First-principles data

AlB$_{3}$P$_{2}$As$_{2}$(11-20) surface (space group No. 156), 5.1-Å-thick slab
functional: vdW-DF
ionization energy: 5.3 eV

rubidium rhodium fluoride (Rb$_{2}$RhF$_{6}$) (space group No. 164), (11-20) surface, 11.8-Å-thick slab
functional: HSE06
ionization energy: 7.5 eV

cobalt telluride (CoTe) (space group No. 129), Fe substitutional on Co, 1 out of 16
functional: PET-OMat-S (machine-learned potential)
remark: doubtful: it includes the strain energy of another functional's geometry
substitution energy: 0.9 eV

VRu2Zn (space group P4/mmm)
functional: PBEsol
formation energy: -0.2 eV/atom